Relaxed structures from a DFT study of W on Si's site near the interface of SiO2 on Si3N4

They can include metastable forms and reference structures, such as a clean host or a free molecule. Learned potentials proposed many of the starting structures, and made any amorphous part.

A periodic cell (H11N81O75Si96W), relaxed in HSE06:
264
Lattice="11.3 0 0 0 11.3 0 0.0291 0.0511 25.4063" pbc="T T T"
O 8.443 8.957 0.042
O 6.296 10.19 0.141
O 9.057 5.916 0.335
N 1.76 6.553 0.328
Si 6.91 8.693 0.276
Si 3.227 9.77 0.304
O 10.547 10.65 0.342
N 10.714 7.927 0.453
Si 9.605 2.231 0.672
O 5.033 5.965 0.799
N 4.218 8.426 0.833
O 11.073 2.899 0.853
N 1.689 9.318 0.88
Si 1.125 1.959 0.976
Si 3.506 3.896 1.098
Si 6.148 4.818 1.082
N 3.783 11.185 1.083
N 8.314 3.111 1.298
Si 5.512 10.962 1.286
O 2.534 2.613 1.355
Si 10.033 6.64 1.405
N 6.269 1.088 1.616
N 5.081 3.565 1.706
N 9.258 0.879 1.852
Si 1.56 6.156 1.947
N 6.647 8.017 1.852
Si 10.636 11.161 1.914
N 11.235 5.53 1.986
Si 7.774 1.626 2.099
N 0.703 0.912 2.234
N 2.767 4.972 2.241
N 7.144 5.314 2.416
Si 5.057 8.479 2.397
Si 1.32 9.22 2.578
Si 5.507 2.223 2.698
Si 8.06 3.923 2.8
N 5.217 10.119 2.81
N 9.173 7.121 2.895
N 10.998 9.794 2.865
Si 3.756 11.065 2.874
Si 7.416 6.949 2.952
H 10.287 9.077 2.953
N 1.497 7.567 3.068
N 7.069 2.595 3.412
Si 11.022 4.629 3.434
H 3.63 6.96 3.472
N 2.397 10.213 3.51
N 4.282 1.323 3.593
N 0.939 3.442 3.679
N 9.527 3.861 3.725
N 4.424 7.538 3.696
Si 0.737 1.723 3.824
Si 2.455 4.258 3.762
H 9.75 1.88 4.084
N 10.495 1.314 4.455
Si 9.68 6.716 4.527
N 11.19 5.998 4.631
N 6.845 7.386 4.579
N 2.455 5.68 4.665
Si 1.37 6.923 4.701
N 1.973 1.16 4.912
N 3.464 3.544 4.956
Si 3.536 1.884 5.091
N 8.459 5.555 5.103
Si 1.907 10.735 5.098
H 7.426 2.485 5.192
Si 5.262 7.221 5.156
Si 9.059 4.022 5.443
N 0.34 10.422 5.668
Si 10.301 0.321 5.774
N 9.286 7.776 5.839
N 8.083 2.717 5.948
Si 3.319 4.999 5.919
Si 7.806 6.847 5.914
N 4.877 5.679 6.006
N 1.885 7.689 6.194
N 3.081 10.145 6.234
N 8.938 10.686 6.26
H 10.887 4.986 6.353
H 5.562 10.679 6.409
N 10.202 4.297 6.64
N 5.081 8.285 6.551
N 4.191 1.543 6.667
Si 3.372 8.525 6.787
Si 9.31 9.087 6.879
Si 4.29 11.139 6.958
N 10.741 0.853 7.317
N 2.291 5.165 7.335
Si 5.802 5.275 7.415
N 7.015 6.555 7.385
Si 0.364 10.641 7.374
Si 7.486 2.493 7.537
N 6.079 3.547 7.635
Si 1.849 6.788 7.722
N 7.709 9.163 7.721
Si 7.993 10.897 7.732
Si 6.343 8.137 7.839
N 6.81 0.873 7.904
N 10.772 9.284 7.94
N 1.643 0.208 8.133
Si 4.694 2.55 8.072
Si 10.272 3.793 8.233
N 0.606 3.156 8.265
N 3.182 7.687 8.314
Si 0.548 1.495 8.406
N 8.944 2.716 8.495
Si 1.978 4.067 8.607
N 4.226 10.849 8.685
N 4.916 5.542 8.835
N 3.284 3.09 8.867
N 0.601 6.95 8.921
Si 5.676 0.372 9.222
N 8.889 11.16 9.174
Si 0.254 8.601 9.285
Si 4.315 7.015 9.429
Si 2.606 10.969 9.421
N 5.635 8.144 9.451
Si 9.422 1.455 9.566
N 10.24 4.861 9.574
H 5.293 4.983 9.591
N 5.108 1.86 9.694
N 1.705 9.546 9.853
N 11.101 1.265 9.962
N 1.733 4.84 10.139
H 9.396 4.828 10.125
Si 0.266 5.742 10.184
N 6.479 10.647 10.284
Si 3.576 2.295 10.4
N 2.421 0.992 10.655
Si 8.064 11.177 10.663
Si 5.887 9.134 10.83
N 10.919 8.674 10.879
N 8.454 1.573 10.963
N 3.885 6.488 11.024
H 8.814 7.031 11.024
Si 2.944 5.02 11.333
Si 0.662 0.855 11.361
Si 1.188 9.206 11.45
N 3.675 3.47 11.701
N 11.187 6.248 11.824
Si 9.986 7.53 11.756
O 7.069 8.738 11.907
N 4.493 9.159 11.901
N 8.718 10.756 12.22
Si 3.781 7.629 12.308
N 0.961 10.671 12.259
N 2.055 8.012 12.387
Si 9.091 1.169 12.475
N 10.798 1.587 12.585
O 2.248 5.413 12.762
Si 1.17 6.613 12.918
O 5.597 4.722 12.962
Si 7.457 9.929 12.988
N 6.104 11.05 13.018
Si 4.515 3.517 13.255
N 9.609 8.146 13.311
Si 4.63 10.229 13.297
H 10.185 8.953 13.523
O 3.281 11.107 13.497
O 8.04 1.645 13.644
O 5.399 2.221 13.581
N 4.658 7.046 13.756
Si 1.72 10.739 13.778
Si 6.516 1.138 13.935
Si 5.999 5.947 13.938
O 7.451 6.729 13.916
Si 0.113 1.868 14.132
O 1.141 3.1 14.238
O 0.852 6.882 14.498
Si 8.413 7.926 14.517
O 0.962 0.573 14.602
O 3.578 3.7 14.612
N 7.579 9.432 14.639
O 1.519 9.426 14.666
N 4.86 9.54 14.882
O 10.229 2.082 15.187
Si 4.523 7.918 15.243
O 6.41 0.526 15.449
Si 2.227 3.285 15.439
O 6.164 5.155 15.357
Si 1.536 8.023 15.447
Si 6.293 10.19 15.612
O 3.053 7.638 15.829
O 9.12 7.753 15.959
O 2.39 1.874 16.276
O 5.628 7.4 16.34
O 1.548 4.379 16.479
Si 6.322 5.972 16.739
Si 10.221 1.965 16.789
O 10.513 5.797 16.847
O 0.819 8.239 16.869
O 8.72 1.578 17.168
Si 9.302 6.787 17.239
O 6.141 9.971 17.222
O 0.059 0.94 17.285
O 7.826 6.097 17.332
Si 1.666 0.884 17.395
Si 0.213 4.656 17.401
O 10.584 3.355 17.48
O 1.955 10.564 17.51
O 5.484 5.158 17.817
Si 1.212 9.229 18.105
O 4.65 2.799 18.392
Si 7.943 1.791 18.556
O 7.241 3.25 18.648
Si 5.814 10.765 18.602
O 6.811 0.697 18.697
O 9.656 7.499 18.666
O 11.091 9.674 18.748
O 4.364 0.165 18.766
O 2.239 1.559 18.757
Si 5.765 3.909 18.787
O 0.566 5.037 18.917
Si 3.806 1.64 19.147
O 2.079 8.349 19.189
Si 9.966 8.833 19.556
O 9.021 1.468 19.705
O 8.543 9.558 19.763
O 6.011 9.806 19.898
O 5.639 4.559 20.254
O 3.784 6.515 20.317
Si 0.697 4.938 20.518
Si 2.457 7.447 20.505
O 3.9 2.102 20.694
O 1.809 3.796 20.778
Si 7.338 9.8 20.833
O 1.248 6.422 20.933
O 10.577 8.752 21.071
Si 8.891 0.966 21.237
Si 4.782 5.56 21.186
O 10.624 4.491 21.314
O 7.603 11.284 21.478
O 10.168 0.054 21.614
Si 3.073 3.177 21.565
O 2.817 8.476 21.711
O 8.813 2.4 22.002
O 7.243 8.651 21.969
O 3.915 4.485 22.084
O 5.78 6.463 22.057
Si 10.804 9.972 22.147
Si 9.967 3.468 22.435
O 1.082 10.299 22.369
O 2.543 2.305 22.797
O 11.145 2.437 22.846
Si 6.828 7.369 22.894
Si 2.161 9.245 22.96
O 8.118 6.449 23.256
O 10.114 9.494 23.523
Si 1.215 2.557 23.65
O 9.339 4.27 23.699
O 1.249 8.183 23.786
O 3.812 6.738 23.996
O 1.207 4.156 24.069
O 3.201 9.859 24.055
Si 8.362 5.344 24.433
W 2.525 5.417 24.415
N 6.216 7.819 24.431
H 9.438 1.776 24.723
O 1.289 1.489 24.854
O 3.771 4.075 24.885
O 6.948 4.779 25.024
Si 9.978 9.34 25.121
Si 4.795 7.247 25.179
Si 1.054 8.07 25.386

A periodic cell (H11N81O75Si96W, charge -1, net moment 1 μB), relaxed in HSE06:
264
Lattice="11.3 0 0 0 11.3 0 0.0291 0.0511 25.4063" pbc="T T T"
O 8.441 8.899 0.007
N 1.736 6.439 0.25
O 6.316 10.158 0.15
Si 6.902 8.646 0.271
Si 3.232 9.729 0.298
O 8.978 5.957 0.368
O 10.549 10.604 0.351
N 10.723 7.892 0.457
Si 9.653 2.209 0.685
N 4.221 8.396 0.835
O 11.12 2.864 0.908
O 5.031 5.979 0.861
N 1.7 9.26 0.877
Si 1.182 1.915 1.016
Si 6.117 4.816 1.107
N 3.79 11.143 1.093
Si 3.514 3.81 1.176
N 8.342 3.079 1.298
Si 5.521 10.921 1.291
Si 10.018 6.626 1.407
O 2.58 2.524 1.541
N 6.281 1.049 1.623
N 5.096 3.531 1.756
N 9.278 0.847 1.858
Si 1.531 6.087 1.873
N 6.663 7.992 1.861
Si 10.646 11.115 1.916
N 11.198 5.489 1.98
Si 7.794 1.592 2.085
N 2.726 4.923 2.233
N 0.708 0.859 2.256
N 7.141 5.281 2.44
Si 5.06 8.435 2.381
Si 1.328 9.168 2.562
Si 5.53 2.173 2.719
Si 8.062 3.888 2.792
N 5.226 10.073 2.817
N 9.175 7.104 2.913
H 10.299 9.024 2.932
N 11.008 9.747 2.873
Si 3.767 11.015 2.879
Si 7.421 6.922 2.954
N 1.498 7.508 3.026
N 7.095 2.548 3.415
Si 11.01 4.6 3.432
H 3.64 6.911 3.456
N 2.403 10.16 3.514
N 4.312 1.265 3.621
N 0.917 3.414 3.711
N 9.519 3.836 3.734
N 4.427 7.498 3.691
Si 0.733 1.691 3.825
Si 2.434 4.223 3.761
H 9.744 1.846 4.075
N 10.49 1.293 4.464
Si 9.686 6.694 4.533
N 11.194 5.974 4.632
N 6.849 7.359 4.588
N 2.463 5.647 4.661
Si 1.379 6.889 4.666
N 1.975 1.128 4.912
N 3.458 3.509 4.951
Si 3.539 1.849 5.086
N 8.471 5.534 5.125
Si 5.264 7.19 5.148
Si 1.907 10.702 5.087
H 7.436 2.457 5.183
Si 9.061 3.996 5.441
N 0.34 10.401 5.671
Si 10.301 0.298 5.773
N 9.29 7.755 5.85
Si 3.323 4.966 5.91
Si 7.809 6.825 5.92
N 8.08 2.696 5.95
N 4.88 5.649 6.008
N 1.893 7.662 6.173
N 3.08 10.123 6.239
H 10.905 4.943 6.332
N 8.938 10.667 6.265
H 5.562 10.654 6.42
N 5.082 8.256 6.547
N 10.217 4.262 6.633
N 4.191 1.52 6.674
Si 3.372 8.5 6.774
Si 9.311 9.068 6.88
Si 4.287 11.116 6.961
N 10.742 0.833 7.32
N 2.293 5.144 7.331
Si 5.802 5.255 7.417
N 7.016 6.533 7.392
Si 0.369 10.624 7.372
Si 7.486 2.475 7.535
N 6.08 3.528 7.643
Si 1.85 6.769 7.705
N 7.708 9.143 7.724
Si 7.992 10.876 7.732
Si 6.342 8.115 7.833
N 6.813 0.855 7.909
N 10.773 9.27 7.942
N 1.649 0.192 8.13
Si 4.695 2.529 8.071
Si 10.278 3.776 8.227
N 0.611 3.139 8.272
N 3.179 7.667 8.308
Si 0.554 1.478 8.4
N 8.947 2.702 8.491
Si 1.982 4.053 8.605
N 4.229 10.829 8.691
N 4.914 5.524 8.837
N 3.288 3.077 8.868
N 0.604 6.934 8.915
Si 5.679 0.354 9.223
N 8.893 11.138 9.171
Si 0.258 8.584 9.281
Si 4.313 7 9.425
N 5.638 8.126 9.449
Si 2.608 10.953 9.418
Si 9.431 1.435 9.549
N 10.242 4.847 9.571
H 5.292 4.968 9.594
N 5.108 1.841 9.698
N 1.707 9.53 9.848
N 11.106 1.245 9.954
N 1.733 4.83 10.137
H 9.401 4.803 10.124
Si 0.268 5.732 10.181
N 6.489 10.631 10.282
Si 3.577 2.281 10.397
N 2.421 0.98 10.651
Si 8.073 11.169 10.661
Si 5.908 9.113 10.824
N 8.465 1.565 10.946
N 10.919 8.66 10.877
N 3.892 6.473 11.027
H 8.816 7.014 11.026
Si 2.942 5.011 11.331
Si 0.666 0.846 11.353
Si 1.188 9.195 11.443
N 3.665 3.458 11.697
N 11.191 6.241 11.825
Si 9.986 7.518 11.758
O 7.098 8.736 11.904
N 4.524 9.131 11.902
N 8.735 10.762 12.223
Si 3.79 7.616 12.31
N 0.968 10.66 12.251
N 2.064 8.004 12.373
Si 9.097 1.179 12.465
N 10.812 1.58 12.575
O 2.244 5.405 12.761
Si 1.175 6.614 12.919
O 5.565 4.708 13.005
Si 7.478 9.931 12.988
N 6.127 11.051 13.002
Si 4.474 3.502 13.265
N 9.598 8.128 13.314
Si 4.67 10.213 13.283
O 3.335 11.103 13.425
H 10.191 8.919 13.543
O 8.012 1.693 13.591
O 5.358 2.208 13.599
Si 1.785 10.745 13.737
N 4.65 7.047 13.775
Si 6.511 1.148 13.916
O 7.434 6.718 13.947
Si 5.978 5.936 13.975
Si 0.096 1.808 14.144
O 0.938 3.161 14.389
O 1.131 0.641 14.544
O 0.868 6.913 14.496
Si 8.4 7.927 14.527
O 3.481 3.68 14.575
O 1.579 9.446 14.639
N 7.578 9.438 14.637
N 4.874 9.553 14.886
O 10.154 1.645 15.145
Si 4.531 7.934 15.258
O 6.433 0.54 15.432
O 6.132 5.157 15.402
Si 1.554 8.057 15.447
Si 2.15 3.349 15.472
Si 6.304 10.209 15.625
O 3.063 7.658 15.852
O 9.107 7.802 15.97
O 2.339 1.968 16.338
O 5.65 7.425 16.347
O 1.59 4.505 16.502
Si 10.161 1.971 16.721
Si 6.337 5.996 16.771
O 0.819 8.338 16.844
O 10.47 3.516 16.894
O 10.602 5.98 16.92
O 8.691 1.665 17.242
O 6.153 10.024 17.241
Si 0.171 4.686 17.33
O 7.858 6.11 17.32
Si 9.308 6.862 17.269
O 0.032 1.139 17.447
Si 1.637 0.997 17.472
O 1.899 10.677 17.487
O 5.509 5.227 17.885
Si 1.205 9.322 18.088
O 4.66 2.841 18.387
Si 7.937 1.865 18.643
Si 5.83 10.815 18.634
O 6.819 0.751 18.742
O 7.227 3.318 18.743
O 9.596 7.582 18.696
O 11.079 9.725 18.744
O 4.376 0.212 18.785
O 2.261 1.609 18.828
Si 5.74 3.96 18.848
O 0.347 4.663 18.905
O 2.143 8.488 19.132
Si 3.832 1.692 19.184
Si 9.967 8.897 19.587
O 9.008 1.558 19.793
O 8.557 9.639 19.817
O 6.031 9.866 19.934
O 5.539 4.571 20.318
O 3.724 6.534 20.303
Si 2.392 7.478 20.409
Si 0.638 4.899 20.493
O 1.122 6.471 20.491
O 3.953 2.179 20.716
O 1.839 3.838 20.729
Si 7.35 9.859 20.889
O 10.609 8.792 21.079
Si 4.702 5.616 21.226
Si 8.934 1.01 21.317
O 10.557 4.463 21.277
O 7.632 11.334 21.548
O 10.216 0.086 21.621
Si 3.046 3.204 21.585
O 2.711 8.422 21.694
O 5.741 6.533 22.022
O 7.231 8.694 22.005
O 8.937 2.387 22.154
O 3.826 4.561 22.162
Si 10.837 10.004 22.169
O 1.111 10.333 22.374
Si 10.044 3.534 22.537
O 2.559 2.309 22.797
O 1.165 5.536 22.874
Si 6.787 7.395 22.904
Si 2.149 9.237 22.965
O 11.294 2.714 23.092
O 8.064 6.455 23.257
O 10.103 9.517 23.518
O 9.325 4.333 23.753
O 1.187 8.256 23.805
Si 1.427 2.847 23.863
O 3.773 6.678 23.992
O 3.225 9.819 24.047
W 2.315 5.311 24.126
N 6.17 7.791 24.443
Si 8.313 5.372 24.455
H 9.501 1.762 24.734
O 1.436 1.539 24.899
O 3.661 4.174 25.035
O 6.916 4.765 25.05
Si 9.983 9.299 25.112
Si 4.727 7.182 25.162
Si 1.074 7.994 25.381

A periodic cell (H11N81O75Si96W, charge -1, net moment 1 μB), relaxed in HSE06:
264
Lattice="11.3 0 0 0 11.3 0 0.0291 0.0511 25.4063" pbc="T T T"
O 8.473 8.899 0.051
O 6.357 10.218 0.169
O 9.06 5.91 0.341
N 1.863 6.519 0.317
Si 6.926 8.7 0.283
Si 3.217 9.79 0.308
N 10.762 7.896 0.449
O 10.533 10.634 0.356
Si 9.6 2.219 0.679
O 5.023 6.009 0.767
N 4.249 8.483 0.838
O 11.058 2.886 0.87
N 1.693 9.305 0.875
Si 1.127 1.963 0.974
Si 3.438 3.958 1.008
Si 6.109 4.847 1.076
N 3.783 11.203 1.083
N 8.31 3.11 1.287
Si 5.514 10.979 1.284
O 2.517 2.631 1.367
Si 10.057 6.627 1.397
N 6.242 1.124 1.597
N 5.035 3.622 1.696
N 9.238 0.873 1.868
Si 1.589 6.131 1.912
N 6.656 8.037 1.864
Si 10.629 11.158 1.92
N 11.247 5.521 1.982
Si 7.752 1.637 2.093
N 0.693 0.914 2.24
N 2.777 4.974 2.308
N 7.135 5.329 2.404
Si 5.066 8.507 2.399
Si 1.324 9.207 2.566
Si 5.471 2.275 2.66
Si 8.048 3.934 2.777
N 5.222 10.147 2.821
Si 7.422 6.955 2.943
N 9.181 7.115 2.893
H 10.295 9.066 2.94
N 11.002 9.791 2.872
Si 3.754 11.086 2.868
N 1.499 7.561 3.065
N 7.044 2.621 3.398
Si 11.027 4.626 3.422
H 3.645 6.962 3.448
N 2.399 10.216 3.503
N 4.269 1.35 3.586
N 0.933 3.442 3.714
N 9.519 3.867 3.708
N 4.425 7.552 3.695
Si 0.736 1.726 3.821
Si 2.451 4.265 3.791
H 9.739 1.842 4.053
N 10.493 1.319 4.464
Si 9.683 6.71 4.52
N 11.189 5.995 4.635
N 6.849 7.383 4.583
N 2.448 5.683 4.711
Si 1.369 6.924 4.689
N 1.968 1.158 4.922
N 3.454 3.545 4.997
Si 3.531 1.887 5.089
N 8.464 5.551 5.115
Si 5.262 7.221 5.148
Si 1.907 10.733 5.085
H 7.409 2.495 5.177
Si 9.059 4.01 5.42
N 0.342 10.42 5.672
Si 10.304 0.319 5.771
N 9.287 7.774 5.841
N 8.07 2.715 5.935
Si 3.321 5.001 5.941
Si 7.809 6.843 5.913
N 4.882 5.682 6.016
N 1.877 7.697 6.201
N 3.079 10.146 6.236
H 10.903 4.946 6.316
N 8.94 10.686 6.264
H 5.563 10.673 6.421
N 10.213 4.266 6.618
N 5.08 8.282 6.553
N 4.191 1.537 6.674
Si 3.367 8.525 6.782
Si 9.31 9.084 6.875
Si 4.287 11.136 6.958
N 10.741 0.848 7.321
N 2.297 5.173 7.364
Si 5.807 5.277 7.416
N 7.022 6.556 7.392
Si 0.368 10.639 7.371
Si 7.483 2.493 7.524
N 6.078 3.547 7.641
Si 1.848 6.796 7.723
N 7.708 9.164 7.725
Si 7.995 10.895 7.73
Si 6.342 8.136 7.833
N 6.812 0.871 7.907
N 10.771 9.286 7.946
N 1.643 0.206 8.14
Si 4.692 2.548 8.069
Si 10.275 3.789 8.215
N 0.608 3.154 8.271
N 3.181 7.695 8.319
Si 0.548 1.492 8.404
N 8.941 2.717 8.488
Si 1.977 4.067 8.615
N 4.226 10.847 8.691
N 4.922 5.543 8.84
N 3.285 3.091 8.875
N 0.605 6.955 8.934
Si 5.676 0.373 9.219
N 8.888 11.161 9.176
Si 0.254 8.604 9.288
Si 4.314 7.016 9.424
Si 2.608 10.969 9.423
N 5.636 8.145 9.453
Si 9.422 1.458 9.559
N 10.242 4.857 9.561
H 5.299 4.987 9.597
N 5.109 1.859 9.698
N 1.704 9.549 9.86
N 11.1 1.267 9.964
H 9.375 4.869 10.075
N 1.724 4.831 10.153
Si 0.263 5.741 10.182
N 6.478 10.651 10.289
Si 3.578 2.295 10.401
N 2.422 0.992 10.662
Si 8.063 11.182 10.661
Si 5.886 9.136 10.826
N 10.917 8.678 10.884
N 8.456 1.577 10.961
N 3.881 6.488 11.024
H 8.813 7.034 11.024
Si 2.941 5.02 11.336
Si 0.664 0.858 11.359
Si 1.185 9.21 11.453
N 3.672 3.47 11.707
N 11.183 6.248 11.825
Si 9.986 7.532 11.756
O 7.066 8.74 11.909
N 4.492 9.159 11.902
N 8.716 10.761 12.221
Si 3.778 7.629 12.306
N 0.957 10.674 12.264
N 2.053 8.015 12.391
Si 9.091 1.173 12.473
N 10.797 1.591 12.589
O 2.248 5.417 12.768
Si 1.167 6.614 12.919
O 5.595 4.721 12.966
Si 7.455 9.932 12.987
N 6.101 11.052 13.021
Si 4.511 3.518 13.259
N 9.607 8.147 13.311
Si 4.628 10.229 13.297
H 10.18 8.958 13.52
O 3.28 11.106 13.501
O 8.037 1.649 13.642
O 5.396 2.224 13.589
N 4.657 7.047 13.756
Si 1.717 10.742 13.78
Si 6.514 1.14 13.936
Si 5.998 5.948 13.939
O 7.449 6.731 13.914
Si 0.111 1.872 14.135
O 1.136 3.107 14.246
O 0.847 6.885 14.498
Si 8.412 7.928 14.518
O 0.963 0.578 14.603
O 3.574 3.701 14.618
N 7.578 9.434 14.638
O 1.513 9.43 14.67
N 4.86 9.54 14.882
O 10.227 2.084 15.191
Si 4.521 7.919 15.242
O 6.41 0.527 15.449
Si 2.223 3.288 15.448
O 6.167 5.157 15.357
Si 1.531 8.025 15.448
Si 6.292 10.191 15.613
O 3.05 7.64 15.825
O 9.116 7.753 15.959
O 2.384 1.874 16.279
O 5.624 7.398 16.339
O 1.548 4.385 16.489
Si 6.32 5.971 16.742
Si 10.222 1.968 16.795
O 10.505 5.794 16.843
O 0.817 8.237 16.871
O 8.718 1.59 17.169
Si 9.3 6.789 17.243
O 6.14 9.969 17.221
O 0.056 0.937 17.285
O 7.823 6.1 17.333
Si 1.663 0.88 17.401
Si 0.211 4.664 17.414
O 10.593 3.355 17.486
O 1.95 10.559 17.511
O 5.48 5.152 17.813
Si 1.209 9.222 18.114
O 4.647 2.799 18.388
Si 7.942 1.794 18.561
Si 5.813 10.766 18.602
O 6.807 0.701 18.683
O 7.237 3.251 18.651
O 9.656 7.5 18.666
O 11.087 9.671 18.747
O 4.362 0.165 18.756
O 2.238 1.555 18.758
Si 5.758 3.91 18.794
O 0.548 5.06 18.927
Si 3.805 1.64 19.151
O 2.074 8.339 19.191
Si 9.963 8.834 19.565
O 9.02 1.46 19.702
O 8.537 9.556 19.757
O 6.011 9.809 19.895
O 5.637 4.568 20.253
O 3.789 6.525 20.325
Si 0.698 4.937 20.532
Si 2.459 7.453 20.524
O 3.906 2.1 20.691
O 1.815 3.793 20.743
Si 7.337 9.798 20.836
O 1.259 6.417 20.95
O 10.574 8.75 21.074
Si 8.893 0.966 21.242
Si 4.779 5.563 21.199
O 10.629 4.485 21.322
O 7.597 11.287 21.47
O 10.161 0.043 21.607
Si 3.052 3.16 21.567
O 2.814 8.5 21.706
O 8.811 2.404 21.992
O 7.24 8.645 21.959
O 3.901 4.475 22.066
O 5.79 6.455 22.061
Si 10.808 9.97 22.161
O 1.083 10.306 22.355
Si 9.97 3.463 22.455
O 2.492 2.263 22.757
O 11.129 2.422 22.864
Si 6.823 7.375 22.912
Si 2.16 9.254 22.975
O 8.117 6.461 23.268
O 10.11 9.496 23.529
Si 1.204 2.566 23.677
O 9.315 4.269 23.697
O 1.23 8.214 23.785
O 3.789 6.826 23.973
O 1.205 4.116 24.123
O 3.2 9.887 24.057
Si 8.355 5.349 24.444
N 6.212 7.855 24.431
W 2.759 5.22 24.455
H 9.434 1.753 24.733
O 3.923 3.802 24.755
O 1.277 1.462 24.861
O 6.938 4.796 25.029
Si 10.01 9.304 25.132
Si 4.756 7.299 25.156
Si 1.123 7.996 25.383
